| Compound | System | Theory | Remark | Net s spin on the atom (in its PAW sphere) [electrons] | Net p spin on the atom (in its PAW sphere) [electrons] | Net d spin on the atom (in its PAW sphere) [electrons] |
|---|---|---|---|---|---|---|
| amorphous InGaZnO$_4$ with a low mass density of 5.53 g cm⁻³ | In atom (neighbours O at 2.11, 2.19, 2.21 and 2.38 Å; H at 2.10 Å; nearest metal Ga at 3.03 Å; 1.94 Å from the defect) with the most spin in its sphere at an O vacancy holding one H (charge 0; as H on metal; the missing O was bonded to 2 In and 1 Ga; nearest metals In at 1.9 Å, Ga at 2.0 Å, In at 2.2 Å, Zn at 3.9 Å and Zn at 3.9 Å) | DFT (r2SCAN) | a learned potential made the glass; this form is never the stable one in HSE06 | 0.080 | 0.054 | 0.008 |